AlVB4 (P6/mmm, hexagonal) by r²SCAN -> theoretical density 4.11 g/cm3, E_coh 5.88 eV/atom, DOS(EF) 0.161 per eV per atom
Ni4Sb (C2/c) by r²SCAN -> theoretical density 9.76 g/cm3, E_coh 4.28 eV/atom, DOS(EF) 0.895 per eV per atom
TaAlMg2O6 (R3, rhombohedral) by r²SCAN -> theoretical density 5.74 g/cm3, formation energy with respect to competing phases 34 meV per atom, E_coh 6.33 eV/atom
tetragonal TiPbO3 (P4mm, tetragonal) by r²SCAN -> theoretical density 7.60 g/cm3, formation energy with respect to competing phases -27 meV per atom, E_coh 5.75 eV/atom [measured: density = 7.82 g/cm³ (macedonite, tetragonal perovskite)]